compound & symmetry & system & functional & calculated band gap [eV] & expt. \\
\hline
ordered GaSb0.75As0.25 & P3m1, trigonal & - & PW91 & 0.00 & GaSb0.75As0.25 (alloy, F-43m): band gap 0.68 eV (polycrystal, 300 K, optical) \\
Cu5FBr4 & I4/mmm, tetragonal & at p = 9 GPa & DFT (PBEsol) & 0.00 & - \\